According to PBE, Sr2Ag5Zn5 [No. 183] (+1% isotropic strain within the (0001) plane) (remark: doubtful) has a density of states within about 0.4 eV of the Fermi energy of 0.475 states/eV per atom and an energy relative to the unstrained structure of 1.196 meV atom⁻¹.

At the LDA level, Li7Sn2 [No. 65] (uniaxial strain ∥ [010]: +1.5%, transverse dimensions constant) shows a density of states within about 0.4 eV of the Fermi energy of 0.168 states/eV per atom.

According to PBEsol, Au4Co5Sn3 [No. 156] has a density of states within about 0.4 eV of the Fermi energy of 1.068 states/eV per atom, a degree of spin polarisation around EF of -59.69 % and a largest local magnetic moment (spin contribution) of 1.658 Bohr magnetons.

At the PBE level, TaVSe5 [No. 12] shows a density of states within about 0.4 eV of the Fermi energy of 0.516 states/eV per atom.

According to LDA, cubic Mn3Ga [No. 225] (antiferromagnetic order between adjacent (110) planes) has a density of states within about 0.4 eV of the Fermi energy of 1.375 states/eV per atom and a largest local magnetic moment (spin contribution) of 1.476 Bohr magnetons. Experiment gives Mn3Ga (D0_22, I4/mmm) an ordered moment of 3.29 μB (for Mn, 2b site, total magnitude, tilted 21 deg from c-axis, neutron diffraction).

At the PBE+SOC level, TiTa2V5C4 [No. 156] (-4.5% isotropic strain within the (0001) plane) shows a density of states within about 0.4 eV of the Fermi energy of 0.559 states/eV per atom.

According to revPBE, Au3CuSn4 [No. 51] (uniaxial strain ∥ [001]: +3%, transverse dimensions constant) has a density of states within about 0.4 eV of the Fermi energy of 0.369 states/eV per atom.

At the LDA level, TaWSe4 [No. 164] (+0.5% isotropic strain within the (0001) plane) shows a density of states within about 0.4 eV of the Fermi energy of 0.362 states/eV per atom.

At the LDA level, Mn2CoNiP2 [No. 31] shows a density of states within about 0.4 eV of the Fermi energy of 0.683 states/eV per atom, a degree of spin polarisation around EF of -38.49 % and a largest local magnetic moment (spin contribution) of 2.224 Bohr magnetons.

At the revTPSS level, Nb2Sn2S5Se3 [No. 8] (remark: doubtful: the average over energy may be far from the value at the Fermi level itself, and can even change the other way) shows a density of states within about 0.4 eV of the Fermi energy of 0.352 states/eV per atom.

At the PBEsol level, Hf3ZrTi2N6 [P-1] (-1.6% biaxial strain in the (001) plane) (remark: doubtful: it relaxed to a cell whose proportions differ from the given one's by over 8%) shows a density of states within about 0.4 eV of the Fermi energy of 0.347 states/eV per atom, an energy relative to the unstrained structure of 8.722 meV atom⁻¹ and a mean in-plane stress σ∥ (positive = tensile) of -8.314 GPa.

According to rev-vdW-DF2, MoReTe4 [No. 12] ([010] axis strained uniaxially by +2.4%) has a density of states within about 0.4 eV of the Fermi energy of 0.428 states/eV per atom and a longitudinal stress in uniaxial tension (+) or compression (−) of 1.465 GPa.

According to r²SCAN, TiV4Si3 [No. 140] (+3% (001) biaxial strain, out-of-plane dimension fixed) (remark: doubtful: the average over energy may be far from the value at the Fermi level itself, and can even change the other way) has a density of states within about 0.4 eV of the Fermi energy of 0.772 states/eV per atom.

At the PBEsol level, Ti2TaNbO8 [No. 30] (remark: doubtful) shows a density of states within about 0.4 eV of the Fermi energy of 0.508 states/eV per atom and a degree of spin polarisation around EF of 36.91 %.

At the PBEsol level, V2MoO6 [No. 136] shows a density of states within about 0.4 eV of the Fermi energy of 0.594 states/eV per atom, a degree of spin polarisation around EF of 5.67 % and a largest local magnetic moment (spin contribution) of 0.098 Bohr magnetons.

At the PBE level, Nb3W3C5 [Cm] (+2.4% uniaxial strain along [100]) shows a density of states within about 0.4 eV of the Fermi energy of 0.413 states/eV per atom, an energy relative to the unstrained structure of 6.662 meV atom⁻¹ and a longitudinal stress in uniaxial tension (+) or compression (−) of 7.890 GPa.